DFT results

| Formula | Space group | Theory | Remark | Enthalpy of mixing ΔH_mix from the Pm-3m end members RbAu and LiAu [meV/atom] |
|---|---|---|---|---|
| Rb2LiAu3 | P-3m1 | GGA-PBE | doubtful: the cell and its end members may not have kept one structure | 25.08 |